Q: What does r²SCAN give for an H atom (of a hydroxyl; nearest O at 0.997 and 1.76 Å; its O has Zn at 1.92 Å (which has 4 O), Zn at 2.07 Å (4 O), Zn at 2.09 Å (4 O)) at interstitial H (charge +1; as a hydroxyl; nearest metals Zn at 2.3 Å, Zn at 2.4 Å, Zn at 2.5 Å, Zn at 2.7 Å and Zn at 3.0 Å) in amorphous gallium-zinc oxide (1:5 Ga:Zn) (remark: such values missed their lab check, which had only other elements; a learned potential made the glass)?
A: The quadrupole coupling C_Q of ²H is 0.204 MHz and the field-gradient asymmetry η is 0.03.

Q: What does r²SCAN give for diffusion of interstitial C in cubic Cu in Fm-3m, no. 225 (path: the lowest for long-range travel)?
A: The migration barrier is 1.14 eV.

Task: estimate the transition-state theory on r²SCAN+rVV10 result for the reaction N-H* + SiMe3Cl → N-SiMe3* + HCl (SiMe3Cl = chlorotrimethylsilane) on a-Si3N4 with 4.3 NH2/nm² and 4.3 NH/nm² (1.16 nm² cell, gas at 10 Pa) (remark: this method missed its lab check on sticking probabilities; its edge-sharing tetrahedra may be unusually reactive; one patch of a glass that a learned potential made; the adsorbed by-product has given its proton to another atom; the slab has a lower form).
Answer: log10 of the net rate per site in s⁻¹, ignoring competing reactions (150 °C) -7.1, log10 of the net rate per site in s⁻¹, ignoring competing reactions (250 °C) -6.0, log10 of the net rate per site in s⁻¹, ignoring competing reactions (350 °C) -5.3 and log10 of the net rate per site in s⁻¹, ignoring competing reactions (450 °C) -4.8

Task: estimate the r²SCAN+rVV10 result for a neutral C atom on Si's site in clean Si(001)-2×1, with its top layer of Sb (2.36 nm² cell) (remark: this method missed its lab check).
Answer: segregation energy from the ninth atomic layer to the third atomic layer (between the dimer rows) (negative if favourable) 0.29 eV, segregation energy from the ninth atomic layer to the third atomic layer (under a dimer row) (negative if favourable) -0.67 eV, segregation energy from the ninth atomic layer to the fourth atomic layer (between the dimer rows) (negative if favourable) 0.17 eV, segregation energy from the ninth atomic layer to the fourth atomic layer (under a dimer row) (negative if favourable) -0.43 eV and segregation energy from the ninth atomic layer to the sixth atomic layer (negative if favourable) -0.04 eV

Task: estimate the harmonic transition-state theory on RPBE//rev-vdW-DF2 result for the formation of Al(CH3CH(CH2)CH3)2* and (Cp)* from Al(CH3CH(CH2)CH3)2(Cp)* on IrAl(110) terminated by both Al and Ir atoms.
Answer: log10 of the forward rate constant in s⁻¹ (200 °C) 9.9, log10 of the forward rate constant in s⁻¹ (300 °C) 10.6, log10 of the forward rate constant in s⁻¹ (400 °C) 11.1, log10 of the backward rate constant in s⁻¹ (300 °C, per site at unit coverages) 7.9 and log10 of the reaction probability per collision from the gas (300 °C) -4.4

Q: What does detailed balance with unit sticking on r²SCAN+rVV10//rev-vdW-DF2 give for adsorbed PH3 on Ru(0001) (remark: the same calculation in rev-vdW-DF2 missed its lab check on binding energies; some starts fell apart, so it may be short-lived)?
A: The log10 of the desorption rate constant in s⁻¹ (200 °C) is -3.4, the log10 of the desorption rate constant in s⁻¹ (300 °C) is -0.2 and the log10 of the desorption rate constant in s⁻¹ (400 °C) is 2.0.

Task: estimate the harmonic transition-state theory on r²SCAN+rVV10//rev-vdW-DF2 result for the reaction IrF* → Ir* + F* on Ir(111) precovered with 16.5 Si per nm² (1.03 nm² cell) (remark: the same calculation in rev-vdW-DF2 missed its lab check on clean surfaces' barriers; the surface itself rearranges; the layer has a lower arrangement that the search missed; the barrier may be far too high, as the path may not begin at the reactant's lowest pose; counts from the reactant's rearranged layer; the top may be too high, as its layer is in a higher form than the reactant's; the layer is metastable).
Answer: log10 of the backward rate constant in s⁻¹ (300 °C, per site at unit coverages) -5.9

Task: estimate the HSE result for C on Te's site in free-standing monolayer GaTe (remark: such sites, shapes and spins missed their lab check).
Answer: net spin moment (charge -1) 1 μB, distance from the C atom to its nearest neighbour, Ga (charge -1) 1.98 Å, Bader charge of the C atom (charge -1) -1.24 e, net spin moment (charge -2) 0.0 μB, distance from the C atom to its nearest neighbour, Ga (charge -2) 1.93 Å and Bader charge of the C atom (charge -2) -1.44 e

Task: estimate the CCSD(T)//ωB97X-D3(BJ) result for the gas-phase bond fission of TeO2Cl2 yielding TeOCl2 + O (remark: not checked against measurements).
Answer: bond dissociation energy at 0 K 2.13 eV

Q: What does GGA-PBEsol give for CdI2-type TiTe2 (r2SCAN structure) (remark: without dispersion, so weakly bound layers or chains may lie too far apart; the lattice has imaginary phonons at 295 K in one or more functionals)?
A: The mean Fermi velocity is 4.29 ×10⁵ m/s.

Q: What does r²SCAN+rVV10 give for NaCl-type Al0.67Sc0.33N with calcium substituting for 6.25% of the cations and charge-balancing vacancies at 2.08% of the nitrogen positions (stress-free, one quasi-random Al29Sc16Ca3N47 cell)?
A: The volume per cation site is 19.49 Å³.

Q: What does PBEsol + dilute-defect thermodynamics give for Rh on Si's site in RhSi in Pnma (remark: not checked against measurements)?
A: The effective formation energy at low temperature (stoichiometric crystal) is 3.09 eV.

Q: What does ωB97M-V//r²SCAN+rVV10 give for the reaction O-H* + Hf(NMe2)4 → O-Hf(NMe2)3* + HNMe2 (Hf(NMe2)4 = tetrakis(dimethylamido)hafnium) at a full inhibitor layer of CF3COOH (bound by CF3COOH + OH* → C2O2F3* + H2O; 3.4 per nm²) on OH-terminated amorphous SiO2 (4.1 OH nm⁻²) (1.45 nm² cell) (remark: not checked against measurements; from a constrained structure, not a true saddle; one patch of a glass that a learned potential made; the slab has a lower form)?
A: The transition-state energy (relative to the separated reactants) is -0.07 eV and the activation barrier (from the adsorbed state) is 0.61 eV.

Task: estimate the r²SCAN on r²SCAN+rVV10 geometries result for an O atom (bonded to 2 O) of intact adsorbed O3 on clean NiSi(010) (Pnma setting, b the shortest axis) (coverage 0.89 per nm²) (remark: the thin slab distorts; the surface is metastable, as it has a lower form; at best metastable, as a reacted form is lower).
Answer: Bader charge of O (ground state) -0.07 e, Bader charge of O (with the core hole, counting its charge) -0.08 e and adsorbate's gain of Bader electrons with the core hole (which overstates the charge transfer) 0.90

Task: estimate the HSE06 on r²SCAN geometries result for an O atom (bonded to 1 In, 1 Ga and 2 Zn; 3.11 Å from the defect) at interstitial H (charge +1; as a hydroxyl; nearest metals Ga at 2.4 Å, Zn at 2.5 Å, In at 2.7 Å, Ga at 2.8 Å and In at 3.1 Å) in amorphous-phase InGaZnO4 (remark: such values missed their lab check; a learned potential made the glass).
Answer: quadrupole coupling C_Q of ¹⁷O 3.90 MHz

Q: What does rev-vdW-DF2 with HSE06 band edges give for the point defect Sb_Ta in ferroelectric LiTaO3 (with the pure elements as reservoirs) (remark: not checked against measurements)?
A: The formation energy with Fermi level in mid gap is 5.54 eV and the most stable charge with Fermi level in mid gap is 0.00 e.